Simulation summary

tetragonal Li₄PdH₄ [No. 139] by r2SCAN meta-GGA => density 2.79 g/cm³, energy above competing phases 9 meV/atom, cohesive energy 2.65 eV/atom, states at Fermi level 0.04 per eV per atom
trigonal Ca₂CeO₂F₄ [No. 164] by r²SCAN+rVV10 => density 4.57 g/cm³, energy above competing phases 41 meV/atom, cohesive energy 6.08 eV/atom
Pb6Bi [R-3m] by r²SCAN+rVV10 => density 11.28 g/cm³, energy above competing phases 26 meV/atom, cohesive energy 3.00 eV/atom, states at Fermi level 0.51 per eV per atom
hexagonal LiAg₂ [No. 191] by r2SCAN meta-GGA => density 7.04 g/cm³, energy above competing phases 82 meV/atom, cohesive energy 2.49 eV/atom, states at Fermi level 0.28 per eV per atom
tetragonal Lu₂Os [No. 139] by r2SCAN meta-GGA => density 12.94 g/cm³, energy above competing phases -6 meV/atom, cohesive energy 5.94 eV/atom, states at Fermi level 0.38 per eV per atom
trigonal AgReO₄ (silver perrhenate) [No. 152] by r2SCAN meta-GGA => density 5.88 g/cm³, energy above competing phases 56 meV/atom, cohesive energy 4.99 eV/atom [experiment: AgReO4 (I41/a): density 7.05 g/cm³ (298 K)]
hexagonal TcP [No. 187] by r2SCAN meta-GGA => density 7.66 g/cm³, energy above competing phases 88 meV/atom, cohesive energy 5.37 eV/atom, states at Fermi level 0.45 per eV per atom
tetragonal ZrGeTe [No. 129] by rev-vdW-DF2 => density 7.44 g/cm³, energy above competing phases -63 meV/atom, states at Fermi level 0.19 per eV per atom [experiment: density 7.51 g/cm³ (tetragonal, directly measured, not X-ray)]